DFT results

formula	functional	remark	work of separation W_sep without relaxation [J m⁻²]
V3Ba on an a-SiO2 substrate	r²SCAN	a learned potential made the glass; the effective work function missed its lab check	2.129